Simulation summary

thermal ALD of TiSi2 on Si/Ti-terminated C54-TiSi2(131) (axes a < b < c) from Ti(N(CH3)2)2Cl2, then SiHCl3, then H2, doses: 10 Pa for 2 s then 100 Pa for 10 s then 100 Pa for 10 s, with 5 s purges; a mean-field microkinetic model on rev-vdW-DF2 (worse than guessing on published processes) (remark: this model missed its lab check; growth from the precursor alone may be false; the model has no sink for the precursor's carbon, so any that stays limits growth; some by-products' volatility is assumed; saturation is unsure, as dense layers rebuild the surface; no growth of TiSi2, with solid Si3N4 favoured; that may be false, as this functional puts deposition too far uphill); net Si GPC at 100 °C 0.00 atoms/nm²; net Ti GPC at 100 °C 0.00 atoms/nm²